crystal & symmetry & case & experiment & method & remark & surface energy γ [J/m^2] \\
\hline
RuO2 & P42/mnm & (100) surface, 8.9 Å film & - & PBE & doubtful: it includes the strain energy of another functional's geometry & 1.37 \\
GeSiN₂O & #4 & (100) slab, 9.6 Å slab & - & PBE+D3(BJ) & doubtful: it includes the strain energy of another functional's geometry & 1.88 \\
GaAs & - & (110) slab, 18.4 Å slab & surface energy = 0.73 J/m² (single crystal, (110) face, indentation bend fracture) & PBE & - & 0.57 \\
ZrCuSiAs & P4/nmm & (100) surface, 7.3 Å film & - & PET-MAD-S 1.6 (machine-learned potential) & - & 1.73 \\
AgRu & P-6m2 & (11-20) surface, 8.1 Å film & - & r²SCAN & doubtful: it includes the strain energy of another functional's geometry & 1.34 \\
BeZnSTe & #8 & (010) slab, 9.7 Å slab & - & PET-OMat-S (machine-learned potential) & - & 0.21 \\
PdNiGe₂ & #26 & (010) slab, 5.9 Å slab & - & LDA & - & 1.83 \\
GeSiO₄ & #65 & (010) slab, 6.1 Å slab & - & r²SCAN+D3(BJ) & - & 1.24 \\
InGaNAs & #160 & (11-20) slab, 7.1 Å slab & - & LDA & - & 0.08 \\
NbP & I41md & (110) surface, 5.9 Å film & - & PBEsol & - & 2.49 \\
AlIn & #123 & (101) slab, 12.9 Å slab & - & PET-OMat-S (machine-learned potential) & - & 0.27 \\
FeNiB & Ima2 & (010) surface, 5.0 Å film & - & SevenNet-0 (machine-learned potential) & - & 2.47 \\
Nb₂CN & #166 & (11-20) slab, 7.9 Å slab & - & PBEsol & doubtful: it includes the strain energy of another functional's geometry & 3.03 \\
PtNiGe₂ & #11 & (010) slab, 3.6 Å slab & - & PBE+rVV10L & doubtful: it includes the strain energy of another functional's geometry & 1.12 \\
InN & - & (10-10) slab, 12.2 Å slab & - & r²SCAN & doubtful: it includes the strain energy of another functional's geometry & 1.51 \\
B20 CoSi & - & (001) slab, 8.9 Å slab & - & revPBE & doubtful: it includes the strain energy of another functional's geometry & 1.74 \\